Computed values

Ca3MgTe4O16 [C2]
functional: r2SCAN
average distance from the Te site to its first coordination shell: 1.924 Å